First-principles data

## ordered Mg0.75Cd0.25Te [P-43m], Na_i, ordered alloy, chemical potentials referenced to the elemental phases
rev-vdW-DF2 with HSE06 band edges results
remark: a lower state may be missing; not checked against measurements
formation energy with Fermi level in mid gap: -0.50 eV
most stable charge with Fermi level in mid gap: 1 e

## the reaction Ni(tmeda)Cl2* + Al(CH3)3* → Ni(tmeda)Cl* + Al(CH3)3Cl* on Ni(111), tmeda: tetramethylethylenediamine
harmonic transition-state theory on optB88-vdW//rev-vdW-DF2 results
remark: the same calculation in rev-vdW-DF2 missed its lab check on barriers; a bond is so stretched that an adsorbate may be little more than its pieces; the path may rise further; only an estimate, as no saddle converged
log10 of the backward rate constant in s⁻¹ (300 °C, per site at unit coverages): 6.0

## H-covered Si0.25Ge0.75(001)-2×1, strained to the lattice of Si (−3.0%), reaction H* + H* → H2(g) (recombinative desorption) at neighbouring atoms of two dimers in one row (Si-H and Si-H), lateral cell size 2.36 nm²
transition-state theory on rev-vdW-DF2//r²SCAN+rVV10 results
remark: r2SCAN+rVV10 missed its lab check on barriers; its electronic state is in doubt; one random arrangement of the alloy
log10 of the rate constant of crossing the barrier in s⁻¹ (300 °C): -3.9
log10 of the rate constant of crossing the barrier in s⁻¹ (400 °C): -1.2
log10 of the rate constant of crossing the barrier in s⁻¹ (500 °C): 0.9

## Se-doped SiGe (F-43m, 7.3×10²⁰ cm⁻³, 3.12% of Si sites substituted), ordered alloy, neutral dopants in a periodic supercell, undoped r2SCAN lattice parameters, -43m site symmetry, without SOC
HSE06 on r²SCAN geometries results
remark: not checked against measurements; its carriers are neither clearly free nor bound
calculated mean energy of the impurity band in the gap (above the valence band edge): 0.89 eV
calculated bottom of the impurity band in the gap (above the valence band edge): 0.41 eV
calculated top of the impurity band in the gap (above the valence band edge): 0.97 eV
filling of the impurity band in the gap: 100 %
share on Se of the impurity band in the gap: 12 %
share on Se's neighbors of the impurity band in the gap: 42 %

## Si–Si bond-breaking reaction between OH⁻ and Si(OH)3-Si(SiH3)2GeH3, a cluster model for SiGe, in water, with 3 extra explicit water molecules and 1 M etchant, via an associative route
ωB97M-V/C-PCM//B3LYP-D4 results
remark: this method missed its lab check
Gibbs energy barrier at 25 °C (largest rise from the reactants or any minimum reached first): 51.2 kJ/mol
log10 of the Eyring rate per bond in s⁻¹ (25 °C, 1 mol/L of etchant): 3.8

## a-InGaZnO (In:Ga:Zn = 3:2:1), O atom (bonded to 1 In and 2 Ga; 2.76 Å from the defect) at an O vacancy (charge 0; the missing O was bonded to 1 In and 2 Ga; nearest metals Ga at 1.5 Å, In at 1.9 Å, Ga at 2.2 Å, Ga at 3.4 Å and Ga at 3.5 Å)
LAK on r²SCAN geometries results
remark: such values missed their lab check; a learned potential made the glass
quadrupole coupling C_Q of ¹⁷O: 4.01 MHz

## gas-phase oxygen transfer Rh(hfac)(CO) + N2O → RhO(hfac)(CO) + N2, hfac: hexafluoroacetylacetonate
ωB97M-V//ωB97X-D3(BJ) results
Eckart tunneling factor at the highest transition state (100 °C, singlet path): 1.5
Eckart tunneling factor at the highest transition state (200 °C, singlet path): 1.3
Eckart tunneling factor at the highest transition state (300 °C, singlet path): 1.2
Eckart tunneling factor at the highest transition state (400 °C, singlet path): 1.1

## clean TiN(100) surface, ordered monolayer of the alkyne C12H5F17 (R-C≡CH → RCC* + ½ H2, R = 1H,1H,2H,2H-perfluorodecyl), 3.74 molecules/nm², 2 per cell
rev-vdW-DF2 results
remark: not checked against measurements
reaction energy per molecule (from the uncoated surface and the gas, negative if favourable): -0.94 eV
reaction energy per area (from the uncoated surface and the gas, negative if favourable): -3.5 eV/nm²
work function of the uncoated surface: 3.18 eV